compound & symmetry & case & functional & remark & result \\
\hline
half-Heusler TiNiPb & - & - & EAM (force field) & without LO-TO splitting & highest optical phonon frequency at Γ 173 cm-1 \\
trigonal ordered Si1.5Sn0.5C & P3m1, #156 & under biaxial strain of -0.75% in the (0001) plane & DFT-r2SCAN & - & average volume per atom 15.1 Å3/atom \\